r²SCAN with independent particles and HSE06's gap, at long wavelengths gives KNd₂CuS₄ (Cmcm, #63) (gap: HSE06, wavelength: 589, thickness: 500) a long-wave refractive index by independent particles of 2.38 and a long-wave birefringence by independent particles of 0.145.
r²SCAN with independent particles and HSE06's gap, at long wavelengths gives Ga₈Ti₈O₂₇S (P1, #1) (gap: HSE06, wavelength: 589, thickness: 500) a long-wave refractive index by independent particles of 1.98 and a long-wave birefringence by independent particles of 0.129.
r²SCAN with independent particles and HSE06's gap, at long wavelengths gives CuGa2O2(PO4) (C2/c) (gap: HSE06, wavelength: 589, thickness: 500) a long-wave refractive index by independent particles of 1.53 and a long-wave birefringence by independent particles of 0.093.
r²SCAN+rVV10 with independent particles and HSE06's gap, at long wavelengths gives TiSn₅O₁₂ (P2/c, #13) (gap: HSE06, wavelength: 589, thickness: 500) a long-wave refractive index by independent particles of 2.03 and a long-wave birefringence by independent particles of 0.043.
r²SCAN with independent particles and HSE06's gap, at long wavelengths predicts that Ruddlesden-Popper Sr2TiO4 (I4/mmm) (gap: HSE06, wavelength: 589, thickness: 500) has a long-wave refractive index by independent particles of 2.05 and a long-wave birefringence by independent particles of 0.031.
r²SCAN with independent particles and HSE06's gap, at long wavelengths predicts that LiSrCaMg₂AlN₄ (P2/m, #10) (gap: HSE06, wavelength: 589, thickness: 500) has a long-wave refractive index by independent particles of 2.17 and a long-wave birefringence by independent particles of 0.071.
r²SCAN with independent particles and HSE06's gap, at long wavelengths predicts that ScVO3 (Pnma) (gap: HSE06, wavelength: 589, thickness: 500) has a long-wave refractive index by independent particles of 2.46 and a long-wave birefringence by independent particles of 0.602.
r²SCAN with independent particles and HSE06's gap, at long wavelengths gives Ca₂BN₂H (Pnma, #62) (gap: HSE06, wavelength: 589, thickness: 500) a long-wave refractive index by independent particles of 1.94 and a long-wave birefringence by independent particles of 0.187.
r²SCAN+rVV10 with independent particles and HSE06's gap, at long wavelengths gives KTmZrSe₄ (P2/c, #13) (gap: HSE06, wavelength: 589, thickness: 500) a long-wave refractive index by independent particles of 2.51 and a long-wave birefringence by independent particles of 0.330.
r²SCAN with independent particles and HSE06's gap, at long wavelengths predicts that NdTiSbO6 (P-1) (gap: HSE06, wavelength: 589, thickness: 500) has a long-wave refractive index by independent particles of 2.00 and a long-wave birefringence by independent particles of 0.087.
r²SCAN with independent particles and G0W0's gap, at long wavelengths gives zinc blende gallium(III) arsenide (gap: G0W0, wavelength: 589, thickness: 500) a long-wave refractive index by independent particles of 3.22 and a long-wave birefringence by independent particles of 0.000. As measured, it has a refractive index of 3.37 (near infrared).
r²SCAN with independent particles and HSE06's gap, at long wavelengths predicts that Al₂Si₂B₂O₅N₂(PO₄)(OH) (P1, #1) (gap: HSE06, wavelength: 589, thickness: 500) has a long-wave refractive index by independent particles of 1.60 and a long-wave birefringence by independent particles of 0.083.
r²SCAN+rVV10 with independent particles and HSE06's gap, at long wavelengths predicts that Se₁₆O₃₁ (P1, #1) (gap: HSE06, wavelength: 589, thickness: 500) has a long-wave refractive index by independent particles of 2.13 and a long-wave birefringence by independent particles of 0.315.
r²SCAN+U with independent particles and HSE06's gap, at long wavelengths predicts that lithium nickel vanadate (P4₁22, #91) (gap: HSE06, wavelength: 589, thickness: 500) has a long-wave refractive index by independent particles of 2.18 and a long-wave birefringence by independent particles of 0.004.
r²SCAN+U with independent particles and r²SCAN+U's gap, at long wavelengths gives La₁₆Ni₇VO₂₄F₁₆ (P1̄, #2) (gap: own, wavelength: 589, thickness: 500) a long-wave refractive index by independent particles of 2.02 and a long-wave birefringence by independent particles of 0.047.
r²SCAN with independent particles and HSE06's gap, at long wavelengths gives NaSr₃SiS₃ (Pban, #50) (gap: HSE06, wavelength: 589, thickness: 500) a long-wave refractive index by independent particles of 2.33 and a long-wave birefringence by independent particles of 0.046.